Within r2SCAN meta-GGA, Co6AlSi (P4/mmm) is found to have a misfit strain for the best symmetry-preserving match to InP(001) of 5.7 %, a minimum matching area on InP(001) within 2% lattice mismatch of 140 Å², an epitaxial strain on InP(001) (best simple symmetry-preserving lattice match) of 5.7 % and an epitaxial strain on InP(001) (best simple match) of 5.7 %.